rhombohedral GaAlO₃ [R3̄] was studied in PBE, where its unit-cell edge length a equals 4.929 Å, its c-axis length equals 13.40 Å, its crystal density equals 5.114 g/cc, its average nearest-neighbor distance equals 1.899 Å, its d_min(Ga–first shell) equals 1.934 Å and its distance from gallium to the furthest atom in its first coordination sphere equals 2.128 Å.
monoclinic ordered Hf₀.₂₅Ti₀.₇₅O₂ [Cm] was studied in PBEsol, where its unit-cell edge length a equals 12.49 Å, its unit-cell parameter b equals 3.834 Å, its c-axis length equals 8.722 Å, its crystal density equals 4.996 g/cc, its average nearest-neighbor distance equals 1.855 Å and its conventional unit-cell parameter β equals 134.3 deg.
orthorhombic ordered AlP₀.₇₅As₀.₂₅ [Amm2] ((001) biaxial strain, ε = +2%) was studied in PBE, where its unit-cell edge length a equals 4.011 Å, its unit-cell parameter b equals 8.022 Å, its c-axis length equals 10.90 Å, its crystal density equals 2.611 g/cc, its average nearest-neighbor distance equals 2.411 Å and its d_min(Al–first shell) equals 2.397 Å.
Within PBEsol, hexagonal K₂Hg₂BiSb [P6̄m2] (under 1 GPa pressure) is found to have a unit-cell edge length a of 4.856 Å, a c-axis length of 9.746 Å, a crystal density of 6.759 g/cc, an average nearest-neighbor distance of 3.094 Å, a d_min(Sb–first shell) of 2.804 Å and a distance from antimony to the furthest atom in its first coordination sphere of 2.804 Å.